LAK on r2SCAN geometries run on a-In–Ga–Zn–O with cation ratio In:Ga:Zn = 1:4:1, O atom (bonded to 3 Ga; 2.89 Å from the defect) at an O vacancy (charge +2; the missing O was bonded to 1 In, 2 Ga and 1 Zn; nearest metals Ga at 1.9 Å, Zn at 2.2 Å, In at 2.3 Å, Ga at 2.4 Å and Ga at 3.5 Å) (remark: such values missed their lab check; a learned potential made the glass; includes a lasting rearrangement of the glass) finished: ¹⁷O QCC (C_Q) = 5.31 MHz
HSE06 on r2SCAN geometries run on a-In-Ga-O (cation ratio In:Ga = 3:1), O atom (bonded to 3 In; 3.06 Å from the defect) at an O vacancy (charge 0; the missing O was bonded to 2 In and 2 Ga; nearest metals Ga at 1.5 Å, Ga at 1.7 Å, In at 2.5 Å, In at 2.7 Å and In at 3.6 Å) (remark: such values missed their lab check; a learned potential made the glass) finished: ¹⁷O QCC (C_Q) = 4.73 MHz
r2SCAN+rVV10 run on otherwise H-covered Si(110), gain peak (mostly the Si-H stretch of SiH bonded to Si) in the infrared difference spectrum (after less before, reacting groups only, field normal to the surface, 20 cm-1 line width) of the step SiH3* → SiH* + H2(g) (at two bonded surface atoms (Si-SiH3 and Si-H)), 1.3 nm² cell (remark: not checked against measurements; the product may have lower forms) finished: IR intensity gain per cell, expressed as a single line of equal peak height = 7.5 km/mol
TASK on r2SCAN geometries run on BAs (F-43m) with S on 3.12% of the As sites (1.1×10²¹ cm⁻³), periodic array of neutral dopants, at the undoped r2SCAN lattice, no spin-orbit coupling (remark: the same calculation in HSE06 missed its lab check) finished: computed carrier-induced bandgap shift at matched electron density (undoped host, uniform neutralising background) = -0.020 eV, electron optical mass in the jellium-doped pure host at equal carrier density = 0.347 m_0, unscreened plasma frequency of the undoped host with the same number of electrons in a jellium background = 2.13 eV
PW6B95-D3(BJ)//ωB97X-D3(BJ) run on the gas-phase reaction Mo(MeCp)(CO)(NO) + SiF(OH)(OSiH3)2 → MoH(OSiF(OSiH3)2)(MeCp)(CO)(NO), second reactant: a molecular model of a silanol beside a fluoride; surface modeled: silica (remark: not checked against measurements) finished: 298 K activation enthalpy for the singlet channel measured from the separated-reactant asymptote = -35.8 kJ/mol
PBEsol on r2SCAN geometries run on IrO2 in P4_2/mnm, no. 136, Os hopping between interstitial positions (remark: not checked against measurements; a structure wasn't relaxed in its final electronic state) finished: activation energy for migration in the [001] direction = 0.48 eV, barrier to long-range 3D migration = 1.64 eV, highest saddle-point energy along the Os diffusion path relative to bulk Os = 6.31 eV, true interstitial energy above the ground-state configuration on a host lattice site = 0.46 eV, migration barrier for purely interstitial diffusion, without occupying a host lattice site = 0.03 eV
r2SCAN+rVV10 run on free-standing (101) slab of polar orthorhombic (Pca21) HfO2 with 8 cation layers, polar axis c, at -1.5% biaxial strain, bare (remark: not checked against measurements; it may have no barrier to the lower form; only metastable) finished: interlayer spacing between cation layers 1 and 2 (numbered from the positively polarized surface) = 1.842 Å, interlayer spacing between cation layers 2 and 3 (numbered from the positively polarized surface) = 1.758 Å, interlayer spacing between cation layers 3 and 4 (numbered from the positively polarized surface) = 1.784 Å, interlayer spacing between cation layers 4 and 5 (numbered from the positively polarized surface) = 1.895 Å, interlayer spacing between cation layers 5 and 6 (numbered from the positively polarized surface) = 1.898 Å, interlayer spacing between cation layers 6 and 7 (numbered from the positively polarized surface) = 1.949 Å
DFT (r2SCAN) run on Ta2N in P-31m, no. 162, V_Ta–P complex, P next to 5 Ta and 1 N, host N displaced off the lattice sites finished: partial charge on phosphorus from Bader analysis = -1.36 e, Bader atomic volume of phosphorus = 18.6 Å3